First-principles data

Compound & Symmetry & Case & Theory & Result \\
\hline
RhNiY & P-6m2, hexagonal & - & BEEF-vdW & min. optical phonon freq. at Γ (imag. as negative) 126.2 cm-1 \\
Zn2HgSeTe2 & Imm2, orthorhombic & +0.5% axial strain in the [010] direction & PET-MAD-S 1.6+D3(BJ) (machine-learned potential) & strain energy 0.123 meV atom⁻¹; applied uniaxial stress (σ > 0 for tension) 0.285 GPa \\
Zn4NiY & R3m, rhombohedral & - & DFT-HSE06 & D(E) averaged from about 0.2 eV below to about 0.2 eV above EF 0.478 states/eV per atom \\
As4S5 & P21/m & at 1 GPa & PBE0-1/3 & theoretical energy band gap 3.58 eV \\